VWRhNi intermetallic [Pmmm], cell parameters taken from VWRhPt
functional: GGA-PBEsol
mean distance to the nearest neighbour: 2.689 Å
mean distance from the Ni site to its 12 nearest neighbours: 2.711 Å

orthorhombic NiGe, +2% uniaxial deformation along [001], cell otherwise fixed
functional: r²SCAN
mean distance to the nearest neighbour: 2.337 Å
shortest distance from Ni to its first shell of neighbours: 2.337 Å
longest distance from Ni to its first shell of neighbours: 2.896 Å